Simulation summary

* Fe(H2PO2)3 (R-3): r2SCAN+rVV10 hole eff. mass (ab plane) 6.2 m₀, hole effective mass along the c axis 5.6 m₀
* YCu6Al5 (Fddd): r2SCAN absorptive part of the interband relative permittivity at 3 eV 17, absorptive part of the interband relative permittivity at 5 eV 6.8
* Ba2Pd4InBi3 (P-4m2): r2SCAN+rVV10 In 5p orbital occupancy per atom 2.1, Bi 6s orbital occupancy per atom 1.7, DOS-weighted average of E − EF over occupied Bi 6s states -11.16 eV, Bi 6p orbital occupancy per atom 3.7, DOS-weighted average of E − EF over occupied Bi 6p states -2.87 eV
* Cs4CeAc3Se8 (R-3m): r2SCAN+rVV10 magnetic moment 0.06 μB/atom
* LaAgSb2 (P4/nmm): r2SCAN+rVV10 nearest-neighbour bond length d(Ag–Sb) 2.87 angstrom, distance between nearest antimony atoms 3.10 angstrom, nearest-neighbour bond length d(La–Sb) 3.27 angstrom
* PbBiMnO6 (P-31c): r2SCAN V/N 13.0 Å3/atom
* HfZr6Nb (Amm2): r2SCAN magnitude of e²qQ/h at the Nb site 23.0 MHz, highest Nb NQR frequency 3.75 MHz
* Zn3FeCr8S16 (R3m): r2SCAN shear modulus 45.2 GPa, Young's modulus (Y) 117 GPa, ν 0.29, density 3.94 g cm⁻³, bulk modulus of elasticity 94.4 GPa, universal anisotropic index 0.17
* C7H14Ag2N4S2 (P-1): r2SCAN+rVV10 B0 16 GPa
* LiAu2F8 (C2/m): r2SCAN+rVV10 shifted to the HSE06 gap lowest photon energy with direct absorption coefficient α_dir ≥ 10 μm⁻¹ 1.10 eV, theoretical maximum power conversion efficiency of a 0.5 μm thick solar cell from direct absorption 31.2 %
* Cu4CdZnSn2S8 (P-42m): r2SCAN calculated band-gap energy (incl. SOC) 0.29 eV
* U3Np2PuN6 (C2/m): r2SCAN PDOS(EF) of uranium 6d orbitals per eV per atom of U 0.17, PDOS(EF) of uranium 5f orbitals per eV per atom of U 0.98, PDOS(EF) of neptunium 6d orbitals per eV per atom of Np 0.20, PDOS(EF) of neptunium 5f orbitals per eV per atom of Np 0.69, PDOS(EF) of plutonium 6d orbitals per eV per atom of Pu 0.22, PDOS(EF) of plutonium 5f orbitals per eV per atom of Pu 0.99
* AgNiSe2 (R-3m): r2SCAN electronic DOS at the Fermi energy 0.29 per eV per atom
* RbKMnI4 (P21/m): r2SCAN+U+rVV10 magnitude of e²qQ/h at the K site 1.03 MHz, highest K NQR frequency 0.570 MHz, main component Vzz of the EFG tensor at Mn 0.88 ×10²¹ V/m², EFG asymmetry parameter η at the Mn site 0.20, magnitude of e²qQ/h at the Mn site 7.03 MHz, highest Mn NQR frequency 2.09 MHz
* SrYIn (I4/mmm): r2SCAN V/N 35.9 Å3/atom
* Ba5Pd2 (C2/c): r2SCAN ρλ along the worst axis 78.2 ×10⁻¹⁶ Ω m²